- VMoC (P3m1): MACE-MPA-0 (machine-learned potential) average volume per atom 11.7 A^3/atom
- enargite Cu3AsS4, Sn dopant on a Cu site (site 2 of 2), 1 of 12 replaced: GGA-PBEsol mean density of states in a window of roughly ±0.4 eV centred on EF 0.432 states/eV per atom